First-principles data

[r2SCAN meta-GGA] Pb3Zr5As (#193): wavelength of the dip in R(λ) = 390 nm, dip reflectivity R_dip = 44 %
[r2SCAN meta-GGA] Ga3ZnNb12 (#47): wavelength of the dip in R(λ) = 470 nm, dip reflectivity R_dip = 53 %
[r2SCAN meta-GGA] CuIrLaSi2 (#119): wavelength of the dip in R(λ) = 480 nm, dip reflectivity R_dip = 36 %
[r2SCAN+rVV10] BaSr2In2Sb4 (C2/m): wavelength of the dip in R(λ) = 670 nm, dip reflectivity R_dip = 41 %
[r2SCAN+rVV10] Y6GeTe2Se3 (#12): wavelength of the dip in R(λ) = 680 nm, dip reflectivity R_dip = 21 %
[r2SCAN+rVV10] BiGaMg (#62): wavelength of the dip in R(λ) = 460 nm, dip reflectivity R_dip = 60 %
[r2SCAN meta-GGA] Sn2Ga3NiSc3 (#189): wavelength of the dip in R(λ) = 480 nm, dip reflectivity R_dip = 47 %
[r2SCAN meta-GGA] La3Al4Si2 (C2/m): wavelength of the dip in R(λ) = 470 nm, dip reflectivity R_dip = 43 %
[r2SCAN meta-GGA] AlGaRu2 (#123): wavelength of the dip in R(λ) = 570 nm, dip reflectivity R_dip = 23 %
[r2SCAN meta-GGA] Zn2Au (#63): wavelength of the dip in R(λ) = 500 nm, dip reflectivity R_dip = 62 %
[r2SCAN meta-GGA] Mn3Co5 (Cmmm): wavelength of the dip in R(λ) = 510 nm, dip reflectivity R_dip = 47 %
[r2SCAN meta-GGA] AlAg5Mg4 (#123): wavelength of the dip in R(λ) = 740 nm, dip reflectivity R_dip = 62 %